Formula  Space group  System  Functional  Remark  log10 of the vacancy-to-host-atom ratio at which half of the nitrogen is trapped at 100 °C  log10 of the vacancy-to-host-atom ratio at which half of the nitrogen is trapped at 400 °C  log10 of the vacancy-to-host-atom ratio at which half of the nitrogen is trapped at 800 °C
Mo2C  Pbcn  N trapped at a vacancy of C  PBEsol on rescaled r2SCAN geometries  not checked against measurements; the lowest interstitial has a host atom off its site, which may take a high barrier to reach; in the undisturbed crystal it would dissolve less, bind to vacancies more strongly and perhaps move faster  -27.9  -15.5  -9.7
molybdenum monophosphide (MoP)  No. 187  nitrogen trapped by the phosphorus vacancy  r2SCAN+rVV10 on rescaled r2SCAN geometries  not checked against measurements  -51.6  -29.0  -18.6
tungsten semicarbide (W2C)  No. 162  nitrogen trapped by the tungsten vacancy  r2SCAN+rVV10 on rescaled r2SCAN geometries  not checked against measurements; the lowest interstitial has a host atom off its site, which may take a high barrier to reach; in the undisturbed crystal it would dissolve less, bind to vacancies more strongly and perhaps move faster  -13.3  -7.4  -4.7